Simulation summary

Calculations on a single gas-phase pair of neutral B and V atoms (lowest-energy state found, classical scattering from the repulsive branch, V incident on B at rest, as a function of laboratory energy) with scalar-relativistic r2SCAN (remark: not checked against measurements) yield a nuclear stopping power per unit atomic number density at 571 eV of 297 eV Å², a nuclear stopping power per unit atomic number density at 1714 eV of 499 eV Å², a nuclear stopping power per unit atomic number density at 5712 eV of 697 eV Å² and a nuclear stopping power per unit atomic number density at 17137 eV of 821 eV Å². Calculations on a single gas-phase pair of neutral Li and Hg atoms (lowest-energy state found, classical scattering from the repulsive branch, Li incident on Hg at rest, as a function of laboratory energy) with scalar-relativistic r2SCAN (remark: not checked against measurements) yield a nuclear stopping power per unit atomic number density at 103 eV of 15.7 eV Å², a nuclear stopping power per unit atomic number density at 310 eV of 24.9 eV Å², a nuclear stopping power per unit atomic number density at 1035 eV of 37.0 eV Å² and a nuclear stopping power per unit atomic number density at 3104 eV of 46.9 eV Å². Calculations on an isolated pair of neutral B and Pt atoms (lowest electronic state found, classical scattering by the repulsive part of the potential, B striking Pt at rest, by laboratory energy) with scalar-relativistic r2SCAN (remark: not checked against measurements) yield a nuclear stopping power per unit atomic number density at 106 eV of 26.4 eV Å², a nuclear stopping power per unit atomic number density at 317 eV of 48.1 eV Å², a nuclear stopping power per unit atomic number density at 1055 eV of 77.9 eV Å² and a nuclear stopping power per unit atomic number density at 3166 eV of 107 eV Å². With scalar-relativistic r2SCAN, we obtain for a single gas-phase pair of neutral I and Re atoms (lowest-energy state found, classical scattering from the repulsive branch, I incident on Re at rest, as a function of laboratory energy) (remark: not checked against measurements) a nuclear stopping power per unit atomic number density at 168 eV of 473 eV Å², a nuclear stopping power per unit atomic number density at 504 eV of 920 eV Å², a nuclear stopping power per unit atomic number density at 1682 eV of 1750 eV Å² and a nuclear stopping power per unit atomic number density at 5045 eV of 2950 eV Å². With scalar-relativistic r2SCAN, we obtain for a single gas-phase pair of neutral P and I atoms (lowest-energy state found, classical scattering from the repulsive branch, I incident on P at rest, as a function of laboratory energy) (remark: not checked against measurements) a nuclear stopping power per unit atomic number density at 510 eV of 727 eV Å², a nuclear stopping power per unit atomic number density at 1529 eV of 1260 eV Å², a nuclear stopping power per unit atomic number density at 5097 eV of 2130 eV Å² and a nuclear stopping power per unit atomic number density at 15291 eV of 3020 eV Å². Calculations on a single gas-phase pair of neutral Li and In atoms (lowest-energy state found, classical scattering from the repulsive branch, Li incident on In at rest, as a function of laboratory energy) with scalar-relativistic r2SCAN (remark: not checked against measurements) yield a nuclear stopping power per unit atomic number density at 106 eV of 24.7 eV Å², a nuclear stopping power per unit atomic number density at 318 eV of 38.4 eV Å², a nuclear stopping power per unit atomic number density at 1060 eV of 53.8 eV Å² and a nuclear stopping power per unit atomic number density at 3181 eV of 64.8 eV Å². With scalar-relativistic r2SCAN, we obtain for a single gas-phase pair of neutral Be and Cr atoms (lowest-energy state found, classical scattering from the repulsive branch, Be incident on Cr at rest, as a function of laboratory energy) (remark: not checked against measurements) a nuclear stopping power per unit atomic number density at 117 eV of 50.1 eV Å², a nuclear stopping power per unit atomic number density at 352 eV of 79.1 eV Å², a nuclear stopping power per unit atomic number density at 1173 eV of 108 eV Å² and a nuclear stopping power per unit atomic number density at 3520 eV of 125 eV Å². Calculations on a single gas-phase pair of neutral Te and Os atoms (lowest-energy state found, classical scattering from the repulsive branch, Te incident on Os at rest, as a function of laboratory energy) with scalar-relativistic r2SCAN (remark: not checked against measurements) yield a nuclear stopping power per unit atomic number density at 167 eV of 457 eV Å², a nuclear stopping power per unit atomic number density at 501 eV of 904 eV Å², a nuclear stopping power per unit atomic number density at 1671 eV of 1740 eV Å² and a nuclear stopping power per unit atomic number density at 5012 eV of 2930 eV Å². With scalar-relativistic r2SCAN, we obtain for a single gas-phase pair of neutral Xe and Ba atoms (lowest-energy state found, classical scattering from the repulsive branch, Ba incident on Xe at rest, as a function of laboratory energy) (remark: not checked against measurements) a nuclear stopping power per unit atomic number density at 205 eV of 723 eV Å², a nuclear stopping power per unit atomic number density at 614 eV of 1280 eV Å², a nuclear stopping power per unit atomic number density at 2046 eV of 2260 eV Å² and a nuclear stopping power per unit atomic number density at 6138 eV of 3550 eV Å². Calculations on a single gas-phase pair of neutral Ne and Sb atoms (lowest-energy state found, classical scattering from the repulsive branch, Sb incident on Ne at rest, as a function of laboratory energy) with scalar-relativistic r2SCAN (remark: not checked against measurements) yield a nuclear stopping power per unit atomic number density at 703 eV of 593 eV Å², a nuclear stopping power per unit atomic number density at 2110 eV of 1080 eV Å², a nuclear stopping power per unit atomic number density at 7034 eV of 1740 eV Å² and a nuclear stopping power per unit atomic number density at 21101 eV of 2460 eV Å². With scalar-relativistic r2SCAN, we obtain for a single gas-phase pair of neutral Zn and Y atoms (lowest-energy state found, classical scattering from the repulsive branch, Y incident on Zn at rest, as a function of laboratory energy) (remark: not checked against measurements) a nuclear stopping power per unit atomic number density at 236 eV of 472 eV Å², a nuclear stopping power per unit atomic number density at 708 eV of 864 eV Å², a nuclear stopping power per unit atomic number density at 2360 eV of 1610 eV Å² and a nuclear stopping power per unit atomic number density at 7079 eV of 2560 eV Å². With scalar-relativistic r2SCAN, we obtain for a single gas-phase pair of neutral Na and Te atoms (lowest-energy state found, classical scattering from the repulsive branch, Na incident on Te at rest, as a function of laboratory energy) (remark: not checked against measurements) a nuclear stopping power per unit atomic number density at 118 eV of 111 eV Å², a nuclear stopping power per unit atomic number density at 354 eV of 202 eV Å² and a nuclear stopping power per unit atomic number density at 1180 eV of 334 eV Å².